Within PBEsol, B diffusion along the Σ13 (31-40)[0001] symmetric tilt grain boundary in hcp Ru (remark: the same calculation in r2SCAN missed its lab check) is found to have a segregation energy from its most stable site in bulk Ru (negative if bound) of -1.96 eV.